K3MnGa2O6(OH)4 (No. 1) was studied in DFT (r2SCAN), where its volume equals 15 Å³ per atom. Sc6Ge (Amm2) was studied in DFT (r2SCAN), where its volume equals 24 Å³ per atom. Within DFT (r2SCAN), Cr3Mn3In2 (No. 99) is found to have a volume of 17 Å³ per atom. Within DFT (r2SCAN), Ta3Nb2Fe7 (No. 164) is found to have a volume of 14 Å³ per atom.